A15 V3Sn in Pm-3n; GGA-PBEsol; formation energy: -0.12 eV per atom [experiment: formation enthalpy = -66.9 kJ/mol (cubic, 298 K)]
HfAu2In in Fm-3m; DFT-LDA; formation energy: -0.47 eV per atom